r2SCAN run on Fe2Co3 [R-3m] finished: electron occupation of the 3d subshell per iron atom = 6.7, occupied Fe 3d band centre relative to E_F = -3.23 eV, electron occupation of the 3d subshell per cobalt atom = 7.7, occupied Co 3d band centre relative to E_F = -3.01 eV
r2SCAN run on Ti4AuSiC2 [P-6m2] finished: electron occupation of the 3d subshell per titanium atom = 2.8, occupied Ti 3d band centre relative to E_F = -2.46 eV, electron occupation of the 5d subshell per gold atom = 9.6, occupied Au 5d band centre relative to E_F = -4.76 eV, electron occupation of the 3p subshell per silicon atom = 2.9, occupied Si 3p band centre relative to E_F = -3.16 eV
r2SCAN+rVV10 run on C12H13Cl3N4O [P-1] finished: electron occupation of the 2p subshell per nitrogen atom = 2.9, mean energy of the filled nitrogen 2p states measured from the valence band edge = -5.32 eV, electron occupation of the 3p subshell per chlorine atom = 4.9, mean energy of the filled chlorine 3p states measured from the valence band edge = -4.27 eV
r2SCAN run on Yb2WO6 [P2/c] finished: electron occupation of the 2p subshell per oxygen atom = 4.9, mean energy of the filled oxygen 2p states measured from the valence band edge = -2.85 eV